Compound	Space group	Theory	Theoretical band gap Eg [eV]
C₉H₂₁Bi	Pc, #7	DFT-HSE06	4.70